Computed values

one-layer CuYP2Se6 sheet adopting the CuInP2S6 structure, in a form with no polar shift, on the polar form's lattice
functional: HSE06 on r2SCAN+rVV10 geometries
remark: not checked against measurements
energy relative to the polar phase: 56.81 meV per 10-atom cell

one-layer CuInP2Se6 sheet adopting the CuInP2S6 structure, at -1% biaxial strain, in a form with the mobile ion in the middle plane, moved towards the phosphorus, on the polar form's lattice
functional: r²SCAN
remark: not checked against measurements
energy relative to the polar phase: 134.94 meV per 10-atom cell

one-layer CuLaP2Se6 sheet adopting the CuInP2S6 structure, in a form with no polar shift, on the polar form's lattice
functional: HSE06 on r2SCAN+rVV10 geometries
remark: not checked against measurements
energy relative to the polar phase: 149.71 meV per 10-atom cell

one-layer AgSbP2Se6 sheet adopting the CuInP2S6 structure, in a form with no polar shift, on the polar form's lattice
functional: r²SCAN
remark: not checked against measurements; it has no polar well
energy relative to the polar phase: -0.01 meV per 10-atom cell